Calculated properties

According to LAK on r2SCAN geometries, an O atom (bonded to 2 In and 1 Zn at 1.89 to 2.11 Å) in a-InGaZnO4 at a low density of 4.75 g/cm³ (defect-free, melt-quenched sample 5) (remark: such values missed their lab check; a learned potential made the glass) has a quadrupole coupling C_Q of ¹⁷O of 4.92 MHz.

According to optB88-vdW//rev-vdW-DF2, HCOOH* → HCOO* + H* on ethylbenzene-precovered Ru(0001) (1.3 molecules/nm²) (1.59 nm² cell, PhEt: ethylbenzene) (remark: the same calculation in rev-vdW-DF2 missed its lab check on clean surfaces' barriers) has an activation barrier from the adsorbed reactant of 0.21 eV and a reverse activation barrier from the separately adsorbed products of 1.45 eV.

According to LDA on r2SCAN+rVV10 geometries, a freestanding (111)-oriented HfO2 thin film 8 cation layers thick, cut from the ferroelectric orthorhombic Pca2_1 phase (uncapped clean surfaces, c-axis polar) (remark: not checked against measurements) has an energy of the crystal that it was cut from relative to the bulk monoclinic (P21/c) phase of 48.6 meV per cation and a vacuum level at the polarization's positive face minus that at its negative face of -3.32 eV.

At the harmonic transition-state theory on RPBE//rev-vdW-DF2 level, Rh(CH2CHCH2)3(a) → Rh(CH2CHCH2)2(a) + CH2CHCH2(a) on the rhodium (211) surface (remark: it probably has a faster way to split; DFT didn't follow the whole path) shows a log10 of the forward rate constant in s⁻¹ (200 °C) of 8.9, a log10 of the forward rate constant in s⁻¹ (300 °C) of 9.5, a log10 of the forward rate constant in s⁻¹ (400 °C) of 9.9, a log10 of the backward rate constant in s⁻¹ (300 °C, per site at unit coverages) of -4.1 and a log10 of the reaction probability per collision from the gas (300 °C) of 0.0.

At the HSE06-D3(BJ)//r2SCAN+rVV10 level, bis(ethylcyclopentadienyl)ruthenium adsorbed on a full inhibitor layer of pivalic acid (bound by tBuCOOH + NH2* → C5H9O2* + NH3; 3.4 per nm²), less one molecule per cell, on amorphous Si3N4 with 4.3 NH2 and 4.3 NH per 100 Å² of surface (A = 1.16 nm² per cell) (remark: not checked against measurements; one patch of a glass that a learned potential made; the slab has a lower form) shows a molecular adsorption energy (negative if bound) of -0.85 eV.

According to ωB97X-D3(BJ), gaseous MoO2Cl2(NHMe2)⁻ (doublet, anion of: dichloro(dimethylamine)dioxomolybdenum) has a Hirshfeld charge on the Mo atom of 0.64 e, a Hirshfeld charge on each O atom of -0.46 e, a least positive Hirshfeld charge on one Cl atom of -0.41 e, a most positive Hirshfeld charge on one Cl atom of -0.38 e, a Hirshfeld charge on the dimethylamine ligand of 0.08 e and a Hirshfeld spin population on the Mo atom of 0.74.

At the LDA + Landauer transport level, manganese incorporated on the aluminum sublattice at the Σ5 (310) symmetric tilt grain boundary about [001] in CsCl-type RuAl (GB solute coverage = 1.18 atoms nm⁻²) (remark: the same calculation in r2SCAN missed its lab check on pure metals' clean boundaries; what a magnetic solute adds depends strongly on the functional; may not be converged) shows a specific resistance added to the clean boundary's of -0.020 fΩ m², a specific resistance of 2.20 fΩ m², a mean electron reflection probability of 74.3 % and a Landauer conductance per area of 0.3373 ×10¹⁵ S/m².

According to PBEsol on rescaled r2SCAN geometries, a free-standing 0.63 nm diameter [001] nanowire of tungsten silicide (WSi2) (space group I4/mmm, tetragonal) (modeled as a periodic W6Si12 cell of 18 atoms) has a density of states at the Fermi level of 0.642 states/(eV atom).